DFT results

MgZr3 in Pm-3m was studied in r²SCAN, where its compression modulus equals 80 GPa.
Ge2IrLa3 in Pnma was studied in r²SCAN, where its magnetic moment equals 0.00 μB/atom.
cubic Cl2Sr(3 3 1) surface was studied in r2SCAN+rVV10, where its surface energy per unit area equals 0.38 J/m^2.
Within r²SCAN, ordered ErGa0.5Al1.5(10-11) surface in R-3m is found to have a surface energy per unit area of 1.39 J/m^2.